Computed values

MnAu5 (Cmmm), using the MnPd5 cell parameters / HSE03 / computed band gap 0.00 eV
BaSrHf3O8 (Cm) / r²SCAN+D3(BJ) / volume 15.6 Å³ per atom
monoclinic Cu2GeS3 (Cc), +1.5% biaxial strain in the (001) plane / PBEsol (remark: without LO-TO splitting) / top optical phonon 374 cm⁻¹
FrK3I4 (Cmmm) / r²SCAN / mean electron mass 0.34 electron masses
Mg2BiSbO6 (R-3) / LDA / mean electron mass 0.36 electron masses
Cs2KSbF6 (Fm-3m) / PBE0 / computed band gap 6.08 eV
YScIn2N4 (P2/m) / DSH / computed band gap 2.81 eV
Cu2SbPS8 (C2) / PBEsol+D3(BJ) / volume 21.4 Å³ per atom
Mo2IrRh (Pmm2) / PBEsol / energy of formation -0.28 eV per atom
CuAu-ordered CuInTe2 (P-4m2) / r²SCAN / energy of formation -0.36 eV per atom [measured: CuInTe2 (I-42d): formation enthalpy -107.1 kJ/mol, or -0.2775 eV/atom]
ReSn4 (Fmmm), on the lattice of MnSn4 / optPBE-vdW / density of states within about 0.4 eV of the Fermi level 0.548 states/eV per atom
Mg2PbSnTe4 (P2/m) / PBEsol / energy of formation -0.56 eV per atom
Ti2Ge5C7 (R3m), (0001)-plane biaxial strain: +2.4%, cell clamped out of plane / PBEsol (remark: without LO-TO splitting) / top optical phonon 734 cm⁻¹
SrCaGa (P4/nmm) / PET-MAD-S 1.6 (machine-learned potential) / volume 33.9 Å³ per atom
GaAl2N3 (I-4m2), +0.8% uniaxial deformation along [100] / r²SCAN / lattice constant c 13.15 Å / density 4.251 g/cm³ / mean distance to the nearest neighbour 1.902 Å / shortest distance from Ga to its first shell of neighbours 1.949 Å / longest distance from Ga to its first shell of neighbours 1.952 Å / mean transverse strain -0.194 %
Ir3Ga2Al (P4/mmm), +0.75% biaxial strain in the (001) plane / TM (remark: doubtful: the average over energy may be far from the value at the Fermi level itself, and can even change the other way) / density of states within about 0.2 eV of the Fermi level 0.422 states/eV per atom
MgSc2SiO6 (R-3) / SCAN+rVV10 (remark: doubtful) / hole mass (harmonic mean over directions) 1.097 m_e
B2 RhAl (Pm-3m), -1% uniaxial strain along [110] / PBEsol / density of states within about 0.2 eV of the Fermi level 0.295 states/eV per atom / mean Fermi velocity 5.391 10⁵ m/s / energy relative to the unstrained cell 1.164 meV/atom / uniaxial stress, positive in tension -2.842 GPa
Mg2STe (P3m1), -1% uniaxial deformation along [0001] / sX-LDA / computed band gap 2.04 eV
famatinite InGa3As4, at a pressure of 1.5 GPa / DD-PBE0 / computed smallest direct gap 0.709 eV [measured: In0.25Ga0.75As (alloy, F-43m): band gap 1.18 eV (film, strained on GaAs, optical measurement)]
Rh3Al (P6_3/mmc), using the Rh3In cell parameters / HSE06 / density of states within about 0.2 eV of the Fermi level 0.560 states/eV per atom
high-temperature hexagonal barium monoaluminate, uniaxial [0001] strain of +3%, laterally clamped / MACE-MPA-0 (machine-learned potential) / energy relative to the unstrained cell 8.039 meV/atom / uniaxial stress, positive in tension 5.397 GPa
RbMgAgTe2 (I-4m2) / GW (G0W0 from PBE) / computed band gap 2.39 eV
Rh5Cu (P4/mmm), at 16 GPa / PBEsol / volume 12.5 Å³ per atom